According to PET-OMAD-S (machine-learned potential), Cs3 La3 S5 Te1 (Cm, no. 8) has a bulk modulus B0 of 32 GPa.
According to DFT (r2SCAN), the (100) surface of EuHfS3 (Pnma) (14.1 Å film) has a CBM depth below vacuum of 4.17 eV.
At the SevenNet-l3i5 (machine-learned potential) level, a two-dimensional structure of Nb2 Te6 Zr1 (C2/m, no. 12) (layer count 1) (remark: doubtful: it includes the strain energy of another functional's geometry) shows a formation energy per atom of -0.57 eV/atom.
At the DFT (r2SCAN) level, a neutral Cu antisite on the Ag site (Cu_{Ag}) (site 2 of 3) in Ag6 Cu1 (I4/mmm, no. 139) (Cu-rich environment, 35 atoms per supercell) shows a defect formation enthalpy ΔHf of 0.46 eV.